According to r²SCAN shifted to the HSE06 gap, Ba4Cr2TaS9 [P321] has a real part of the refractive index at 589 nm with the electric field perpendicular to c of 2.61 and a n_c(589 nm) of 2.68.